Calculations on a neutral carbon vacancy (VC) in Y₄CNO₂ (space group I4/mmm, tetragonal) (32-atom cell, chemical potentials of the pure elements) with PET-MAD-S 1.6 (machine-learned potential) yield an E_f of 2.04 eV.

Calculations on tantalum ruthenium boride (TaRu₃B) (space group Pm-3m, cubic) with r2SCAN yield an a of 4.042 Å.

With LDA, we obtain for a neutral tellurium vacancy (VTe) in Sc₃Sb₂Te (space group P6₃/mmc, hexagonal) (48-atom cell, chemical potentials of the pure elements) (remark: doubtful: it includes the strain energy of another functional's geometry) an E_f of 4.41 eV.

Calculations on Lu substituting for Sn in cubic BaSnO3 (space group Pm-3m) (1 in 8) with PBEsol+D3(BJ) (remark: doubtful: it includes the strain energy of another functional's geometry) yield a ΔE_sub of -2.71 eV.

Calculations on the (110) surface of V2Rh3 (space group Immm) (6.5 Å film) with PBEsol yield an average DOS within approximately ±0.2 eV of the Fermi level of 0.988 states/eV per atom.

With PBEsol, we obtain for Cd2Zn2Se3Te (space group R3m) an electron effective mass m* of 0.06 mₑ.

Calculations on a (010) film of Y2CuTe (about 11 Å thick (on the ordered crystal's own axes)) with PBEsol+SOC yield a computed E_gap of 0.00 eV.

With MS1, we obtain for L12 YPd3 (space group Pm-3m) an average DOS within approximately ±0.4 eV of the Fermi level of 0.642 states/eV per atom.

With SG4, we obtain for a neutral gallium vacancy (VGa) (site 1 of 2) in Ga₄Al₄PAs₇ (space group R3, rhombohedral) (32-atom cell, chemical potentials of the pure elements) (remark: doubtful: it includes the strain energy of another functional's geometry) an E_f of 2.83 eV.

With PBEsol, we obtain for the (110) surface plane of strontium calcium oxide (Sr₄CaO₅) (space group I4/m, tetragonal) (thickness t = 16.9 Å) a CBM depth below vacuum of 1.04 eV.

With r2SCAN, we obtain for a titanium dopant on a platinum site (TiPt) in CaF2-type platinum dialuminide (sublattice concentration 1/8) a ΔE_sub of 4.95 eV.

With PET-OMat-S (machine-learned potential), we obtain for the (11-20) surface plane of barium palladium copper phosphide (Ba₂Pd₆CuP) (space group R-3m, rhombohedral) (thickness t = 6.8 Å) a surface energy per unit area of 0.70 J m⁻².

With PBEsol, we obtain for iron cobalt silicide (Fe₆CoSi) (space group P4/mmm, tetragonal) an a of 3.941 Å and a unit-cell parameter c of 5.551 Å.

Calculations on the (100) surface plane of rubidium chloride (RbCl₃) (space group P-1, triclinic) (thickness t = 16.5 Å) with r2SCAN yield a ⟨dNN⟩ of 2.548 Å, a slab thickness between the outermost nuclei of 15.28 Å and a shortest nearest-neighbor distance of 2.268 Å.

Calculations on YSbO₃ (space group R3m, rhombohedral) with HSE06 yield a ΔEf of -2.53 eV per atom.

With r2SCAN+SOC, we obtain for MgRhCuSn intermetallic (space group F-43m, cubic) an average DOS within approximately ±0.2 eV of the Fermi level of 0.387 states/eV per atom and a mean carrier speed at the Fermi energy of 8.319 10⁵ m/s.